Computed values

With PBEsol on HSE06 geometries, we obtain for substitutional N on the O site in theta-Al$_2$O$_3$ (charge 0, spin 1/2, on the O site with 3 Al at a mean 1.79 Å, about Cs symmetry, nucleus: Al with 5 O at 1.88 to 2.02 Å and 1 N at 1.91 Å, 1.91 Å from the atom with the most spin) (remark: the isotropic part lacks core polarization) an isotropic ²⁷Al hyperfine coupling a of -26.7 MHz and an axial ²⁷Al hyperfine coupling b (A∥ = a + 2b) of 0.81 MHz.
With DD-PBE0 on HSE06 geometries, we obtain for C on N's site next to a vacancy of N in wurtzite AlN [P63mc] (charge +1, spin 1/2, about Cs symmetry, nucleus: Al with 3 N at 1.90 to 1.92 Å and 1 C at 1.99 Å, 5.98 Å from the atom with the most spin) (remark: the isotropic part lacks core polarization) an isotropic ²⁷Al hyperfine coupling a of 29.1 MHz and an axial ²⁷Al hyperfine coupling b (A∥ = a + 2b) of 3.83 MHz.